DFT results

Sr4AlTaO8 [C2/m], N substituting for O (next to 1 Ta), 12.5% N / PBEsol / cell spin magnetic moment: 1 μ_B / largest atomic spin magnetic moment: 0.560 μ_B
LiNaNb₂O₆ [R3, #146], neutral lithium-on-niobium antisite defect (site 1 of 2), supercell of 40 atoms / LDA / cell spin magnetic moment: 4 μ_B / largest atomic spin magnetic moment: 0.649 μ_B
Ga2InP3 [P3m1], Ge substituting for Ga (site 1 of 2), 1 in 8 / r²SCAN (remark: doubtful: the moment doesn't fit the electron count, so bands are partly filled on this k-mesh) / cell spin magnetic moment: 0.665 μ_B / largest atomic spin magnetic moment: 0.118 μ_B
WMo3Te8 [P-6m2], neutral Te vacancy (site 1 of 4), 36-atom cell / r²SCAN / cell spin magnetic moment: 2 μ_B / largest atomic spin magnetic moment: 0.531 μ_B
Mo₃Se₂Te₆W [P3m1, #156], bismuth-on-molybdenum substitution (site 1 of 3), 1 out of 9 / rVV10 (remark: doubtful: the moment doesn't fit the electron count, so bands are partly filled on this k-mesh) / cell spin magnetic moment: 0.501 μ_B / largest atomic spin magnetic moment: 0.187 μ_B
MnS [R-3m], neutral B interstitial, 28-atom cell / r²SCAN / cell spin magnetic moment: 3 μ_B / largest atomic spin magnetic moment: 4.137 μ_B
Al₆AsP₂Sb₃ [Pmm2, #25], ruthenium-on-aluminum substitution (site 5 of 6), 1 out of 24 / r²SCAN+D3(BJ) (remark: doubtful) / cell spin magnetic moment: 1 μ_B
Ag₂F₃N₃Nb₂ [C2, #5], cobalt-on-silver substitution (next to 3 F and 2 N), doped with 25% cobalt / r²SCAN+rVV10 / cell spin magnetic moment: 2 μ_B / largest atomic spin magnetic moment: 1.773 μ_B
löllingite (As₂Fe), cobalt-on-iron substitution, 1 out of 8 / AM05+U / cell spin magnetic moment: 9.082 μ_B / largest atomic spin magnetic moment: 1.941 μ_B
InN, mercury-on-indium substitution, 1 out of 18 / LDA (remark: doubtful) / cell spin magnetic moment: 0.383 μ_B / largest atomic spin magnetic moment: 0.047 μ_B
Al₅InN₆ [Cm, #8], neutral aluminum vacancy (site 4 of 5), supercell of 36 atoms / PBEsol (remark: doubtful: the cell isn't fully relaxed) / cell spin magnetic moment: 2.885 μ_B / largest atomic spin magnetic moment: 0.418 μ_B
w-BN [P63mc], neutral N vacancy, 36-atom cell / PBEsol (remark: doubtful) / cell spin magnetic moment: 0.969 μ_B
CaH2O2 [P-3m1], P substituting for O, 1 in 12 / PBE+D3(BJ) / cell spin magnetic moment: 0.999 μ_B / largest atomic spin magnetic moment: 0.357 μ_B
hexagonal CdS, bismuth-on-sulfur substitution, 1 out of 18 / PBEsol / cell spin magnetic moment: 1 μ_B / largest atomic spin magnetic moment: 0.186 μ_B
half-Heusler TiCoSb [F-43m], neutral H interstitial, 24-atom cell / PBEsol (remark: doubtful) / cell spin magnetic moment: 0.181 μ_B / largest atomic spin magnetic moment: 0.032 μ_B
Ba₃O₉Sn₂Zr [P4/mmm, #123], nitrogen-on-oxygen substitution (site 1 of 4), 1 out of 18 / PBEsol / cell spin magnetic moment: 1.001 μ_B